Computed values

Within r2SCAN, Ir₃Co₄Rh (P4mm) (under 6 GPa pressure) is found to have a volume of 12.4 Å³ per atom.
Fe4CoAl2 (R-3m) (at 2 GPa) was studied in r2SCAN, where its density of states within about 0.2 eV of the Fermi level equals 0.638 states/eV per atom, its spin polarisation near the Fermi level equals -39.53 % and its largest spin moment on one atom equals 2.490 μB.
Cd₄Ag₄Bi₃Sb (I4mm) (with the lattice vectors of Mg₄Ag₄Bi₃Sb) was studied in LDA, where its density of states within about 0.4 eV of the Fermi level equals 0.318 states/eV per atom.
Within r2SCAN+D3(BJ), Li2Bi2O2SSe (P4mm) (remark: doubtful) is found to have a hole mass (harmonic mean over directions) of 0.805 m_e.